Q: What does r2SCAN+rVV10 give for Ag5 Sr1 Te4 (Immm)?
A: The unscreened Drude plasma energy is 2.30 eV, the minimum Drude plasma frequency over polarization directions is 1.60 eV, the lowest volume plasmon energy Ep is 12.57 eV, the αs (opaque sample) is 71 %, the T_vis of a 10 nm film is 63 % and the hyperbolic spectral bandwidth Δ(ħω) is 0.00 eV.

Task: estimate the DFT-r2SCAN result for As2 P3 S1 Y6 (C2/m).
Answer: unscreened Drude plasma energy 3.41 eV, minimum Drude plasma frequency over polarization directions 3.33 eV, lowest volume plasmon energy Ep 1.01 eV, spectral width of the transmission window above the plasmon 0.39 eV, αs (opaque sample) 65 % and T_vis of a 10 nm film 45 %

Task: estimate the DFT-r2SCAN result for Au5 Zn2 (C2/c).
Answer: unscreened Drude plasma energy 6.82 eV, minimum Drude plasma frequency over polarization directions 5.99 eV, plasmonic quality factor −ε1/ε2 at 633 nm 2.6, αs (opaque sample) 20 %, T_vis of a 10 nm film 39 % and hyperbolic spectral bandwidth Δ(ħω) 0.00 eV

Task: estimate the DFT-r2SCAN result for B2 LaMg (Pm-3m).
Answer: unscreened Drude plasma energy 3.58 eV, lowest volume plasmon energy Ep 4.86 eV, spectral width of the transmission window above the plasmon 0.00 eV, plasmonic quality factor −ε1/ε2 at 633 nm 0.55, αs (opaque sample) 39 % and T_vis of a 10 nm film 29 %

Q: What does DFT-r2SCAN give for BaZn5 (P6/mmm)?
A: The unscreened Drude plasma energy is 5.43 eV, the minimum Drude plasma frequency over polarization directions is 5.02 eV, the lowest volume plasmon energy Ep is 10.82 eV, the plasmonic quality factor −ε1/ε2 at 633 nm is 0.19, the αs (opaque sample) is 32 % and the T_vis of a 10 nm film is 15 %.

Task: estimate the DFT-r2SCAN result for Pt7 Sr2 (R-3m).
Answer: unscreened Drude plasma energy 3.57 eV, minimum Drude plasma frequency over polarization directions 2.85 eV, plasmonic quality factor −ε1/ε2 at 633 nm 0.45, αs (opaque sample) 36 %, T_vis of a 10 nm film 22 % and hyperbolic spectral bandwidth Δ(ħω) 0.00 eV

Q: What does DFT-r2SCAN give for Ba1 P1 Pd2 Sb1 (I4/mmm)?
A: The unscreened Drude plasma energy is 3.98 eV, the minimum Drude plasma frequency over polarization directions is 1.60 eV, the lowest volume plasmon energy Ep is 12.53 eV, the αs (opaque sample) is 49 %, the T_vis of a 10 nm film is 43 % and the hyperbolic spectral bandwidth Δ(ħω) is 0.00 eV.

Q: What does DFT-r2SCAN give for Ca1 Mg1 Zn17 (R3m)?
A: The unscreened Drude plasma energy is 5.15 eV, the minimum Drude plasma frequency over polarization directions is 5.07 eV, the lowest volume plasmon energy Ep is 11.91 eV, the plasmonic quality factor −ε1/ε2 at 633 nm is 0.55, the αs (opaque sample) is 23 % and the T_vis of a 10 nm film is 11 %.

Task: estimate the DFT-r2SCAN result for Fe2 Nb2 Y1 (I4/mmm).
Answer: unscreened Drude plasma energy 3.29 eV, minimum Drude plasma frequency over polarization directions 2.67 eV, lowest volume plasmon energy Ep 14.98 eV, αs (opaque sample) 43 %, T_vis of a 10 nm film 17 % and hyperbolic spectral bandwidth Δ(ħω) 0.00 eV

Q: What does DFT-r2SCAN give for SrMg2Sn2 (P4/nmm)?
A: The unscreened Drude plasma energy is 3.32 eV, the minimum Drude plasma frequency over polarization directions is 0.55 eV, the lowest volume plasmon energy Ep is 11.66 eV, the αs (opaque sample) is 51 %, the T_vis of a 10 nm film is 19 % and the hyperbolic spectral bandwidth Δ(ħω) is 0.30 eV.

Q: What does DFT-r2SCAN give for Co2 Ga3 Rh1 (P4/mmm)?
A: The unscreened Drude plasma energy is 4.26 eV, the minimum Drude plasma frequency over polarization directions is 3.03 eV, the lowest volume plasmon energy Ep is 19.61 eV, the αs (opaque sample) is 47 %, the T_vis of a 10 nm film is 29 % and the hyperbolic spectral bandwidth Δ(ħω) is 0.00 eV.

Task: estimate the r2SCAN+rVV10 result for As1 Sb2 Se3 Y6 (C2/m).
Answer: unscreened Drude plasma energy 3.68 eV, minimum Drude plasma frequency over polarization directions 3.33 eV, lowest volume plasmon energy Ep 1.52 eV, spectral width of the transmission window above the plasmon 0.00 eV, αs (opaque sample) 57 % and T_vis of a 10 nm film 60 %